Calculated properties

formula & space group & system & method & remark & result \\
\hline
niobium trialuminide & I4/mmm & W diffusion by exchange with a vacancy, W_Al + V_Al start, lowest-energy pair with W on the Nb site, rich limits from the elemental phases or spontaneous vacancy formation, competing phases ignored & PBEsol on r²SCAN geometries & the same calculation in r2SCAN missed its lab check; an upper bound; diffusion in real samples may be far faster & Nb-rich activation energy for diffusion via equilibrium vacancies 2.30 eV; Al-rich activation energy for diffusion via equilibrium vacancies 2.87 eV \\
molybdenum monocarbide & P-6m2 & Ir diffusion by exchange with a vacancy, Mo sublattice, paired with V_Mo, rich limits at the elemental references or the onset of spontaneous vacancy formation, other compounds not considered & r2SCAN & this method missed its lab check; diffusion in real samples may be far faster & Mo-rich activation energy for diffusion via equilibrium vacancies 8.97 eV; C-rich activation energy for diffusion via equilibrium vacancies 8.54 eV \\